Computed values

optB88-vdW//rev-vdW-DF2 gives the reaction CHCHCHCHCCH* → CHCCHCHCHC* + H* on N/Ti-terminated TiN(100) (remark: not checked against measurements) a ΔE_rxn (species adsorbed separately) of 0.87 eV.
HSE06-D3(BJ)//r2SCAN+rVV10 gives the etch step (*Ge)2SiCl2 → the surface without it + SiCl2(g) (SiCl2 leaving; once the site has reacted with 1 HCl) on Si0.5Ge0.5(100)-(2×1), with one Cl on each dimer atom (at the Si that starts bonded to Cl at 2.05, Cl at 2.07, Ge at 2.40 and Ge at 2.41 Å, whose 2.41 Å bond breaks, whose 2.40 Å bond breaks, 1.22 nm² cell) (remark: not checked against measurements; includes the strain of a crowded layer; one random arrangement of the alloy) a reaction energy, products adsorbed (before desorption) of 1.90 eV.
rev-vdW-DF2 gives the splitting of surface-bound SiH2I2 into surface-bound SiH2I and one iodine adatom on the Si termination of C54-TiSi2(111) precovered with N(CH3)2 at an areal density of 3.7 nm⁻² (surface cell area 1.36 nm²) (remark: not checked against measurements; it may split as it lands) a ΔE_rxn (species adsorbed separately) of -0.47 eV.
rev-vdW-DF2//r2SCAN+rVV10 gives the etch step *AlF + *O + HF(g) + HF(g) → *AlF-F + *O-H + HF(g) (HF splitting its H-F bond over AlF and O, with a second HF as the proton's relay) on amorphous Al2O3 with a surface F coverage of 7.2 nm⁻² (at a site with one Al whose initial F bond is 1.78 Å and whose O bonds are 1.80, 1.88, 1.88 and 1.88 Å, lateral cell area 1.11 nm²) (remark: not checked against measurements; one patch of a glass that a learned potential made; one site of one small amorphous model; other bonds change too; the surface is metastable, as it has a lower form) an E(separated products) − E(separated reactants) at the best site found of -1.35 eV.
RPBE//rev-vdW-DF2 predicts that the reaction Rh(acac)(cod)* + H* → Rh(cod)* + Hacac* on Rh(211) (Hacac: acetylacetone (enol), acac: acetylacetonate, cod: 1,5-cyclooctadiene) (remark: this method puts whole depositions too far uphill) has a ΔE_rxn (species adsorbed separately) of -1.04 eV.
rev-vdW-DF2 predicts that Si3H8* → SiH3SiH2SiH2* + H* on Br-precovered, Si-terminated NbSi2(10-12) (6.5 Br/nm²) (surface cell area 1.53 nm²) (remark: not checked against measurements; the surface itself rearranges; an adsorbed state may be short-lived) has a ΔE_rxn (species adsorbed separately) of -0.23 eV.
RPBE//rev-vdW-DF2 predicts that conversion of the ring species cyclo[CH(SiI2)CHCHCHCH]* to cyclo[CH(SiI)CHCHCHCH]* with release of I* onto Si/Ti-terminated Ti5Si3(0001) (remark: not checked against measurements; the surface itself rearranges; the program warned about an electronic state) has a ΔE_rxn (species adsorbed separately) of -1.23 eV.
rev-vdW-DF2 gives the reaction Al(N(CH3)2)(acac)* → Al(N(CH3)2)* + acac* on Al-terminated NiAl(100) (acac: acetylacetonate) (remark: this method puts whole depositions too far uphill) a ΔE_rxn (species adsorbed separately) of -0.02 eV.
rev-vdW-DF2 predicts that the reaction Al(CH3)2Br* → Al(CH3)2* + Br* on Al-terminated D023-ZrAl3(110) (remark: this method puts whole depositions too far uphill) has a ΔE_rxn (species adsorbed separately) of -0.03 eV.
r2SCAN+rVV10//rev-vdW-DF2 predicts that the reaction H2O* → OH* + H* on Mo(110) precovered with 12.5 CO per nm² (1.12 nm² cell) (remark: not checked against measurements) has a ΔE_rxn (species adsorbed separately) of -1.25 eV.
r2SCAN+rVV10//rev-vdW-DF2 gives the reaction CO* → C* + O* on Ir(211) precovered with 9.1 CO per nm² (1.09 nm² cell) (remark: not checked against measurements) a ΔE_rxn (species adsorbed separately) of 1.61 eV.
r2SCAN+rVV10//rev-vdW-DF2 predicts that the reaction Hf(N(CH3)2)3(NH3)* → Hf(N(CH3)2)3(NH2)* + H* on Hf/N-terminated HfN(100) (remark: this method puts whole depositions too far uphill) has a ΔE_rxn (species adsorbed separately) of -2.15 eV.
r2SCAN+rVV10//rev-vdW-DF2 gives the reaction cyclo[CCHCHCHCH]* → CHCHCHCHC* on Al/Ru-terminated RuAl(110) (remark: not checked against measurements; the slab's lower magnetic state isn't used) a ΔE_rxn (species adsorbed separately) of -0.28 eV.
r2SCAN on r2SCAN+rVV10 geometries gives the reaction Si-O + H2S → Si-SH + H-O of one molecule with one Si-O bond in carbon-doped oxide (SiCOH) with one CH3 per Si (amorphous Si22C22O33H66 model) (at one 1.65 Å bond selected for a low product energy, attacked Si coordinated by 3 O and 1 C, leaving O by 2 Si, Si–O–Si angle 128°) (remark: the same calculation in r2SCAN+rVV10 missed its lab check on reaction energies; the glass is a bond-switching model) an energy change on reaction, starting from the free gas and the gas-free glass (negative when favoured) of 0.30 eV.
rev-vdW-DF2 on r2SCAN+rVV10 geometries predicts that the reaction B-N + HCl → B-Cl + H-N of one molecule with one B-N bond in sp²-bonded amorphous BN (single 1.44 Å bond picked for low TS energy, attacked B 3-fold coordinated by N, leaving N 3-fold coordinated by B with its other bonds at 106° and 112° to this one) (remark: the same calculation in r2SCAN+rVV10 missed its lab check on reaction energies; the glass is a bond-switching model) has an energy change on reaction, starting from the free gas and the gas-free glass (negative when favoured) of -1.23 eV.
RPBE//rev-vdW-DF2 predicts that the reaction Ni(PF3)3* → Ni(PF3)2* + PF3* on Al-terminated Ni2Al3(10-11) (remark: this method puts whole depositions too far uphill; an adsorbate has partly split) has a ΔE_rxn (species adsorbed separately) of -1.81 eV.